DFT results

Task: estimate the r²SCAN result for CsK2Cu3As2 (R-3m).
Answer: ΔH_f -0.41 eV/atom

Q: What does r²SCAN give for NiHgF6 (R-3)?
A: The ΔH_f is -1.70 eV/atom.

Q: What does MACE-MPA-0 (machine-learned potential) give for BaSr2O3 (Cmcm)?
A: The ΔH_f is -2.70 eV/atom.

Q: What does r²SCAN give for MgCdPb2N4 (I-4)?
A: The ΔH_f is 0.28 eV/atom.

Q: What does LDA give for Zn4IrCu (I4/mmm)?
A: The ΔH_f is -0.06 eV/atom.

Q: What does GGA-PBEsol give for K3NaN4Br2 (Cm)?
A: The ΔH_f is -0.77 eV/atom.

Task: estimate the MACE-MPA-0 (machine-learned potential) result for W4Cu (I4/mmm).
Answer: ΔH_f 0.25 eV/atom

Task: estimate the HSE result for HfPtNiSi2 (I-4m2).
Answer: ΔH_f -0.85 eV/atom

Q: What does r²SCAN give for Au2CuAg2Sn (R3m)?
A: The ΔH_f is 0.12 eV/atom.

Task: estimate the HSE result for VPdGa (P-62m).
Answer: ΔH_f -0.51 eV/atom

Task: estimate the GGA-PBEsol result for BePbZn2S4 (I-42m).
Answer: ΔH_f -0.69 eV/atom

Task: estimate the r²SCAN result for Sr3In4O9 (R32).
Answer: ΔH_f -2.24 eV/atom

Q: What does LDA give for Ti2Mo2Ru (I4/mmm) (remark: doubtful: it includes the strain energy of another functional's geometry)?
A: The ΔH_f is -0.42 eV/atom.

Q: What does GGA-PBEsol give for CsPbBiF6 (P312)?
A: The ΔH_f is -2.44 eV/atom.

Q: What does WC give for MgZn5S3Se3 (P3m1)?
A: The ΔH_f is -0.82 eV/atom.

Task: estimate the RPA@r²SCAN result for LiN3 (C2/m).
Answer: ΔH_f 0.00 eV/atom
In experiments on LiN3 (C2/m), the formation enthalpy is 10.8 kJ/mol (298 K).

Task: estimate the r²SCAN+SOC result for CaZn4Si3 (P4/mmm).
Answer: ΔH_f -0.17 eV/atom

Task: estimate the GGA-PBEsol result for ZrTaAl4 (F-43m).
Answer: ΔH_f -0.35 eV/atom

Task: estimate the HSE06+D3(BJ) result for AsOBr (P4/nmm).
Answer: ΔH_f -0.73 eV/atom

Q: What does LDA give for La2PtSe (R-3m)?
A: The ΔH_f is -1.50 eV/atom.

Q: What does r²SCAN give for ZrAuSn2 (P4/mmm)?
A: The ΔH_f is -0.31 eV/atom.

Q: What does WC give for In2ZnGeN4 (Pm) (remark: doubtful: it includes the strain energy of another functional's geometry)?
A: The ΔH_f is -0.06 eV/atom.

Q: What does r²SCAN give for ScAlRu2 (Fm-3m)?
A: The ΔH_f is -0.61 eV/atom.

Q: What does rSCAN give for K2SnNbO6 (Fm-3m) (remark: doubtful: it includes the strain energy of another functional's geometry)?
A: The ΔH_f is -2.19 eV/atom.

Q: What does LDA give for CsInRuH6 (P312)?
A: The ΔH_f is -0.34 eV/atom.

Task: estimate the LDA result for AgSrCO3F (P-6m2).
Answer: ΔH_f -2.08 eV/atom

Task: estimate the SCAN result for KBiW2O8 (I-4) (remark: doubtful: it includes the strain energy of another functional's geometry).
Answer: ΔH_f -2.12 eV/atom

Task: estimate the r²SCAN+D3(BJ) result for LiInO2 (I-42d).
Answer: ΔH_f -1.89 eV/atom

Q: What does GGA-PBEsol give for V6AlGa (Pm-3)?
A: The ΔH_f is -0.17 eV/atom.

Task: estimate the r²SCAN result for CdPdNiIn (F-43m).
Answer: ΔH_f -0.26 eV/atom

Q: What does r²SCAN give for Pb3Sn2SeTe4 (R-3m)?
A: The ΔH_f is -0.44 eV/atom.

Task: estimate the GGA-PBEsol result for LaIrIn2 (Cmcm).
Answer: ΔH_f -0.58 eV/atom